DFT results

Q: What does RPBE//rev-vdW-DF2 give for the dissociation of adsorbed CH3OH into CH2OH* and H* on Ir(111) bearing 1.9 hexafluoroacetylacetonate per nm² (1.61 nm² cell, hfac: hexafluoroacetylacetonate) (remark: any barrier to entering the layer is left out)?
A: The transition-state energy relative to the gas-phase reactant is 1.24 eV.

Q: What does r2SCAN+rVV10//rev-vdW-DF2 give for the reaction Ru(C6H6)(chd)* → Ru(cyclo[CH2CHCHCHCHCH])(C6H6)* + H* on Ru(10-15) precovered with 5.9 NH per nm² (1.69 nm² cell, chd: 1,3-cyclohexadiene) (remark: the same calculation in rev-vdW-DF2 missed its lab check on clean surfaces' barriers; the barrier may be far too high, as the path may not begin at the reactant's lowest pose; the layer rearranges into a higher form than its reference, and a lower one may exist; the search may have missed a lower arrangement of the layer; DFT didn't follow the whole path)?
A: The transition-state energy relative to the gas-phase reactant is -1.55 eV.

Q: What does rev-vdW-DF2 give for the O2* → 2O* step on Rh(211) precovered with hexafluoroacetylacetonate (hfac) at 1.7 per nm² (1.78 nm² cell, hfac: hexafluoroacetylacetonate) (remark: this method missed its lab check on clean surfaces' barriers; the layer has a lower arrangement that the search missed; the search may have missed a lower arrangement of the layer; any barrier to entering the layer is left out)?
A: The transition-state energy relative to the gas-phase reactant is -1.80 eV.

Task: estimate the RPBE//rev-vdW-DF2 result for the surface reaction Mo(CH2CHCHCH2)3_ads → Mo(CH2CHCHCH2)2(CH2CHCCH2)_ads + H_ads on Mo(110) with 11.4 × 10¹⁴ cm⁻² of preadsorbed H (supercell area of 1.75 nm²).
Answer: transition-state energy relative to the gas-phase reactant 0.73 eV

Task: estimate the rev-vdW-DF2 result for the reaction Si2H6* → SiH3SiH2* + H* on Si-terminated IrSi(011) (axes b < a < c) precovered with 4.4 PF3 per nm² (1.57 nm² cell) (remark: this method missed its lab check on clean surfaces' barriers; the saddle has no imaginary mode on a rigid slab; any barrier to entering the layer is left out).
Answer: transition-state energy relative to the gas-phase reactant -0.18 eV

Q: What does RPBE//rev-vdW-DF2 give for the reaction Co(CH2CHCH2)(CO)3* → Co(CH2CHCH)(CO)3* + H* on Si-terminated CoSi2(111) precovered with 5.4 CH3 per nm² (1.49 nm² cell) (remark: the surface itself rearranges; any barrier to entering the layer is left out)?
A: The transition-state energy relative to the gas-phase reactant is 1.87 eV.

Q: What does RPBE//rev-vdW-DF2 give for the AlI* → Al* + I* step on Al/Rh-terminated RhAl(110) carrying a preadsorbed oxygen density of 8.9 per nm² (supercell area of 1.01 nm²) (remark: the surface itself rearranges; may include a further rebuilding of the surface; any barrier to entering the layer is left out)?
A: The transition-state energy relative to the gas-phase reactant is -2.40 eV.

Task: estimate the RPBE//rev-vdW-DF2 result for H loss from SiH3CH3* to give SiH2CH3* and H* on the Si-terminated (10-11) facet of hexagonal-phase MoSi2.
Answer: transition-state energy relative to the gas-phase reactant 0.84 eV

Q: What does optB88-vdW//rev-vdW-DF2 give for Si2Cl6* dissociation to SiCl2SiCl3* + Cl* over Br-precovered (8.8 nm⁻²), Si-terminated C54-TiSi2(111) (supercell area of 1.36 nm²) (remark: the same calculation in rev-vdW-DF2 missed its lab check on clean surfaces' barriers; the layer has a lower arrangement that the search missed; the barrier may be too high, as the path starts above the reactants' lowest state; the surface itself rearranges; counts from the reactant's rearranged layer; the top may be too high, as its layer is in a higher form than the reactant's; the search may have missed a lower arrangement of the layer; may include a further rebuilding of the surface; the layer is metastable; the barrier may be too low, as DFT didn't follow the whole path)?
A: The transition-state energy relative to the gas-phase reactant is 2.54 eV.

Q: What does r2SCAN+rVV10//rev-vdW-DF2 give for the elementary step SiH2Cl2* → SiHCl2* + H* on the Si termination of tetragonal WSi2(112) at 12.9 nm⁻² O precoverage (supercell area of 1.24 nm²) (remark: the same calculation in rev-vdW-DF2 missed its lab check on clean surfaces' barriers; the barrier may be too high, as the path starts above the reactants' lowest state; the surface itself rearranges; the layer rearranges into a higher form than its reference, and a lower one may exist; may include a further rebuilding of the surface)?
A: The transition-state energy relative to the gas-phase reactant is 1.44 eV and the coverage-induced shift of the transition-state energy from its clean-surface value, both relative to the gas phase is 1.53 eV.

Q: What does RPBE//rev-vdW-DF2 give for the reaction Cu(P(CH3)3)(Cp)* → Cu(cyclo[CCHCHCHCH])(P(CH3)3)* + H* on Al-terminated θ-CuAl2(001) precovered with 6.6 CH3 per nm² (supercell area of 1.83 nm²) (remark: the layer rearranges into a higher form than its reference, and a lower one may exist)?
A: The transition-state energy relative to the gas-phase reactant is 2.98 eV.

Q: What does rev-vdW-DF2 give for the reaction Al(CH3)2Cl* → Al(CH3)Cl* + CH3* on Al-terminated Al3Ti(110) precovered with 15.0 F per nm² (1.4 nm² cell) (remark: this method missed its lab check on clean surfaces' barriers; the layer has a lower arrangement that the search missed; the barrier may be too high, as the path starts above the reactants' lowest state; the surface itself rearranges; the layer rearranges into a higher form than its reference, and a lower one may exist; may include a further rebuilding of the surface)?
A: The transition-state energy relative to the gas-phase reactant is 0.34 eV.

Task: estimate the rev-vdW-DF2 result for the decomposition of SiH4* to SiH3* + H* over silicon-terminated TaSi2(10-12) with preadsorbed fluorine (19.6 atoms/nm²) (supercell area of 1.53 nm²) (remark: this method missed its lab check on clean surfaces' barriers; the layer has a lower arrangement that the search missed; the surface itself rearranges; may include a further rebuilding of the surface; only an estimate, as no saddle converged; a reactant or product has no intact minimum).
Answer: transition-state energy relative to the gas-phase reactant 2.22 eV

Task: estimate the r2SCAN+rVV10//rev-vdW-DF2 result for the reaction Ru(acac)2(CO)2* → Ru(acac)(CO)2* + acac* on Al-terminated RuAl(100) precovered with 1.9 acac per nm² (1.61 nm² cell, acac: acetylacetonate) (remark: the same calculation in rev-vdW-DF2 missed its lab check on clean surfaces' barriers; the barrier may be far too high, as the path may not begin at the reactant's lowest pose; any barrier to entering the layer is left out).
Answer: transition-state energy relative to the gas-phase reactant -2.48 eV

Q: What does rev-vdW-DF2 give for the reaction AlI3* → AlI2* + I* on Al/Co-terminated CoAl(110) precovered with 3.3 PF3 per nm² (0.91 nm² cell) (remark: this method missed its lab check on clean surfaces' barriers; the layer rearranges into a higher form than its reference, and a lower one may exist)?
A: The transition-state energy relative to the gas-phase reactant is -1.94 eV and the coverage-induced shift of the transition-state energy from its clean-surface value, both relative to the gas phase is 1.49 eV.

Q: What does rev-vdW-DF2 give for the reaction NH3* → NH2* + H* on Si-terminated NbSi2(10-12) precovered with 5.9 N per nm² (1.53 nm² cell) (remark: this method missed its lab check on clean surfaces' barriers; the layer has a lower arrangement that the search missed; the surface itself rearranges; counts from the reactant's rearranged layer; the top may be too high, as its layer is in a higher form than the reactant's; any barrier to entering the layer is left out)?
A: The transition-state energy relative to the gas-phase reactant is 0.04 eV.

Task: estimate the r2SCAN+rVV10//rev-vdW-DF2 result for SiH3N(CH3)2_ad → N(CH3)2_ad + SiH3_ad on Mo-precovered Mo3Si(110) (Si-term., 17.7 Mo_ad/nm²) (supercell area of 1.35 nm²) (remark: the same calculation in rev-vdW-DF2 missed its lab check on clean surfaces' barriers; further bonds break past the saddle).
Answer: transition-state energy relative to the gas-phase reactant -3.72 eV and coverage-induced shift of the transition-state energy from its clean-surface value, both relative to the gas phase -2.92 eV